First-principles data

crystal  space group  theory  remark  maximum zone-center phonon frequency (no LO-TO splitting) [cm-1]
tetragonal ordered Hf₀.₅Zr₀.₅NbV₂Ge₂  I4mm, #107  r2SCAN  without LO-TO splitting  327